PET-OMat-S (machine-learned potential) predicts that MoRuRhPt in Pmmm has an incompressibility of 274 GPa. HISS predicts that MgAg<sub>2</sub>Sn in P4/mmm (remark: doubtful) has a Fermi velocity averaged over the Fermi surface of 12.15 10⁵ m/s.